{"formula": "Ag3VTe4", "sg": "P-43m", "xc": "PET-MAD-S 1.6 (machine-learned potential)", "remark": "without LO-TO splitting", "maximum zone-center phonon frequency (no LO-TO splitting) [cm⁻¹]": 267}
{"formula": "NiAu5", "sg": "Cmmm", "xc": "SevenNet-l3i5 (machine-learned potential)", "remark": "without LO-TO splitting", "maximum zone-center phonon frequency (no LO-TO splitting) [cm⁻¹]": 144}
{"formula": "CaPdAl6", "sg": "P4/mmm", "xc": "vdW-DF-cx", "mean atomic volume [Å3/atom]": 19}
{"formula": "SrGa2O4", "sg": "P21/m", "xc": "PBEsol", "G_VRH [GPa]": 65.49, "VRH-averaged elastic modulus E [GPa]": 169.1, "VRH Poisson's ratio": 0.291, "longitudinal acoustic velocity (polycrystalline average) [km/s]": 6.236, "transverse wave speed cT in a polycrystalline solid [km/s]": 3.385}
{"formula": "Sr2SbAs5", "sg": "Cm", "xc": "r²SCAN+D3(BJ)", "effective mass of electrons [m0]": 0.29}
{"formula": "Cu2HgIn2Se3S2", "sg": "Cm", "xc": "N12-SX", "calculated bandgap energy [eV]": 0.7}
{"formula": "Fe5Ni", "sg": "P4/mmm", "xc": "PBEsol", "remark": "not the ground state", "mean density of states in a window of roughly ±0.2 eV centred on EF [states/eV per atom]": 0.938, "spin polarisation of the electronic states near the Fermi level [%]": 13.90, "elastic constant C11 [GPa]": 426.3, "elastic constant C12 [GPa]": 44.58, "elastic constant C13 [GPa]": 133.9, "elastic constant C33 [GPa]": 333.5}
{"formula": "Mo2Ru2CN", "sg": "Pm", "xc": "vdW-DF-cx", "mean density of states in a window of roughly ±0.2 eV centred on EF [states/eV per atom]": 0.568}